First-principles data

| crystal | theory | remark | distance to the nearest Cu atom (at the easiest hop's saddle) [Å] | height above the clean surface's outermost atom (at the easiest hop's saddle) [Å] | Bader charge (at the easiest hop's saddle) [e] | magnitude of its Hirshfeld spin moment (at the easiest hop's saddle) [μB] |
|---|---|---|---|---|---|---|
| a single Cu adatom on Cu(111) with Sb in a quarter of its top layer | r2SCAN+rVV10 | the added element's arrangement is assumed | 2.25 | 1.25 | 0.13 | 0.00 |